According to r2SCAN+rVV10, RbAlSb2 (#33) has a net magnetization of 0.00 μ_B/atom.
According to HSE06, magnesium hydride (MgH2) (#141) has a net magnetization of 0.00 μ_B/atom.
According to r2SCAN+rVV10, Sn2P2S6 (Pc) has a net magnetization of 0.00 μ_B/atom.
At the PBE level, Ca2BC2 (#139) shows a net magnetization of 0.00 μ_B/atom.
According to r²SCAN, RbPd2H2 (#139) has a net magnetization of 0.00 μ_B/atom.
According to r²SCAN, K2NiF4-type cesium tetrachlorocadmate has a net magnetization of 0.00 μ_B/atom.
At the r²SCAN level, Mn3SeS2 (#36) shows a net magnetization of 0.00 μ_B/atom.
According to r²SCAN, La3TaSb5 (#193) has a net magnetization of 0.00 μ_B/atom.
At the r²SCAN level, Li2CdF4 (#14) shows a net magnetization of 0.00 μ_B/atom.
According to r²SCAN, KMn4AsSe3 (#38) has a net magnetization of 0.00 μ_B/atom.
According to r²SCAN, AcAu2 (#139) has a net magnetization of 0.00 μ_B/atom.
According to r²SCAN, Li3Al2H8(BH4) (P1) has a net magnetization of 0.00 μ_B/atom.
At the r2SCAN+rVV10 level, LiPdF3 (R-3) shows a net magnetization of 0.00 μ_B/atom.
At the r2SCAN+rVV10 level, RbCuCl2 (#15) shows a net magnetization of 0.00 μ_B/atom.
According to PBE, KNbF6 (Cmcm) has a net magnetization of 0.00 μ_B/atom.
At the r²SCAN level, Mg2ZnNi3O6 (#10) shows a net magnetization of 0.00 μ_B/atom.
According to PBE, HfCuSi (#62) has a net magnetization of 0.00 μ_B/atom.
At the PBE level, Mg2MoO4Br2 (Amm2) shows a net magnetization of 0.00 μ_B/atom.
According to r2SCAN+rVV10, Sr2ZnN2 (I4/mmm) has a net magnetization of 0.00 μ_B/atom.
At the r2SCAN+rVV10 level, BeInI4 (#16) shows a net magnetization of 0.00 μ_B/atom.
At the r²SCAN level, Li2Cu2ZnTe3 (#186) shows a net magnetization of 0.00 μ_B/atom.
According to r²SCAN, V4FePd5 (#83) has a net magnetization of 0.00 μ_B/atom.
At the LDA level, Na3Cd2Bi3 (Cmcm) shows a net magnetization of 0.00 μ_B/atom.
According to r2SCAN+rVV10, TlAlTe2 (#122) has a net magnetization of 0.00 μ_B/atom.
At the PBE level, Cr3B (#82) shows a net magnetization of 0.00 μ_B/atom.
At the r²SCAN level, KAg2CuO4 (#123) shows a net magnetization of 0.00 μ_B/atom.
According to r²SCAN, Ni20Be3B6 (#225) has a net magnetization of 0.00 μ_B/atom.
According to r2SCAN+rVV10, Sr3CeS7 (#44) has a net magnetization of 0.00 μ_B/atom.
According to r2SCAN+U, Ba2MgWO6 (P-3m1) has a net magnetization of 0.00 μ_B/atom.
According to PBE, BaH2B2O3 (P31m) has a net magnetization of 0.00 μ_B/atom.
According to HSE06, Rb2ThO2Cl2 (#139) has a net magnetization of 0.00 μ_B/atom.
According to r²SCAN, Rb2MgPb (#129) has a net magnetization of 0.00 μ_B/atom.